Formula; Space group; Case; Method; Remark; Result
ilmenite-type ZnSnO3; R-3; (0001) surface, 9.5 Å film; WC; -; CBM depth below vacuum 4.83 eV
Ta2Se; P4/nmm, #129; V_Ta⁰ (8-fold site), 24-atom supercell, Ta-rich conditions; r²SCAN+D3(BJ); -; E_f 1.03 eV
PtIrGeSi(100); Pmn2_1, #31; t_film = 7.2 Å; r2SCAN; -; work function φ 4.91 eV
Sn3Zn2HgP6; P-4m2, #115; Ga_Sn (site 2 of 2), 1-in-6 replacement; r2SCAN; -; "calculated width of the largest electronic gap close to EF 0.434 eV; calculated gap between the highest occupied and lowest unoccupied levels 0.000 eV"
orthorhombic SnSe; Pnma, #62; sheet, 1 layer thick; GLLB-SC; doubtful; average electron effective mass 0.14 m_0
WSSe; -; Sb_S in a sheet, 1-in-12 replacement; PBE; -; "lattice constant a 3.260 angstrom; height difference Δz between the highest and lowest atoms 3.802 angstrom; mean dopant–neighbour distance over the 3 closest atoms 2.806 angstrom; per-atom area change ΔA/A0 0.430 %"
ordered In0.375Ga0.625As; Amm2, #38; V_Ga⁰ (site 3 of 3), 32-atom supercell, referenced to the pure elements; LDA; -; E_f 3.19 eV
Ga3LuO6; Cm, #8; -; PBE; -; atomic volume 12.1 Å^3/atom
Zr3SnC4; P-43m; -; PBEsol; -; "density ρ 5.679 g/cm^3; average nearest-neighbour interatomic distance 2.184 angstrom; lattice constant a 5.050 angstrom; average bond length from Zr to its 4 closest atoms 2.181 angstrom; average bond length from Sn to its 4 closest atoms 2.204 angstrom"
Ga2CuSiN4; P-6m2, #187; V_N⁰ (next to 3 Cu), 32-atom supercell, referenced to the pure elements; PBEsol; -; E_f -0.21 eV
Mo5W(100); C2/m, #12; t_film = 3.8 Å; r2SCAN; -; work function φ 4.06 eV
AlYO3; Imma, #74; Sr_Y, 1-in-8 replacement; PET-OMat-S (machine-learned potential); -; substitution energy 2.81 eV
SnTiF8; Cmmm, #65; -; PBE+D3(BJ); doubtful; harmonic average of the effective mass of holes over crystal directions 3.508 m_0
ordered WGe0.5Si1.5; P2/m, #10; Si_Ge⁰, 24-atom supercell; PBEsol; -; density of states within about 0.4 eV of the Fermi energy 0.155 states/eV per atom
TiThB4; Cmmm, #65; -; r²SCAN+SOC; -; density of states within about 0.4 eV of the Fermi energy 0.298 states/eV per atom
chalcopyrite InCuSe2(110); I-42d, #122; t_film = 6.2 Å; PET-OMat-S (machine-learned potential); -; surface formation energy 0.31 J m-2
L10 NiFe; P4/mmm; (110) surface, 3.5 Å film; r2SCAN; -; "density of states within about 0.2 eV of the Fermi energy 1.032 states/eV per atom; spin polarization around the Fermi energy -67.65 %; largest local spin magnetic moment μ_spin 3.228 Bohr magnetons"
ordered Mg0.5Cd0.5S0.5Se0.5(11-20); P3m1, #156; t_film = 8.3 Å; RPBE+D3; -; CBM depth below vacuum 3.73 eV
InS; P6_3/mmc, #194; sheet, 2 monolayers; PBE+D3(BJ)+SOC; -; CBM depth below vacuum 4.74 eV
ordered InSe0.5S0.5; Pm, #6; -; HSE06; -; calculated lowest direct bandgap 1.487 eV
InSc2N3; Immm, #71; V_In⁰, 30-atom supercell; PBE; doubtful: the moment doesn't fit the electron count, so bands are partly filled on this k-mesh; "calculated width of the largest electronic gap close to EF 1.184 eV; calculated gap between the highest occupied and lowest unoccupied levels 0.000 eV"
NdLaTe6; -; neutral Te vacancy (next to 2 Nd and 4 Te) in a sheet, 32-atom cell; PBEsol; doubtful; net spin magnetization integrated over the cell 12.24 Bohr magnetons
Cu4BrCl3; P-43m; -; LDA; -; average electron effective mass 0.23 m_0
MnPdTe2; P-3m1; (11-20) surface, 8.3 Å film; PW91; -; work function φ 4.64 eV
Bi3Pt2Sb; R-3, #148; -; optB88-vdW; doubtful: it includes the strain energy of another functional's geometry; heat of formation -0.25 eV/atom
La2SnS5; Pbam; Bi substituting for Sn, 1 in 4; PBE; doubtful; density of states within about 0.4 eV of the Fermi energy 0.161 states/eV per atom
Pb2MoZrHf2; C2/m, #12; V_Zr⁰, 36-atom supercell; PBEsol; -; "mean outward relaxation of the nearest neighbours around the defect -0.081 angstrom; largest host-atom relaxation distance 0.314 angstrom"
ordered Si1.5Sn0.5C; Cm, #8; -; r2SCAN; -; "density ρ 3.920 g/cm^3; average nearest-neighbour interatomic distance 1.968 angstrom; lattice constant a 17.95 angstrom; cell parameter along the b axis 3.541 angstrom; lattice constant c 6.315 angstrom; conventional unit-cell parameter β 106.6 deg"
1T-FeCl2; P-3m1; sheet, 2 layers; PW91; -; total magnetic moment per atom 1.33 μB/atom
CoPdGe2; P21; -; LDA; -; density of states within about 0.2 eV of the Fermi energy 0.530 states/eV per atom
InB2N3; -; sheet; LDA; -; IP 5.55 eV
Ga5As4Sb; R3m; (11-20) surface, 8.3 Å film; PBEsol; -; calculated Eg 1.00 eV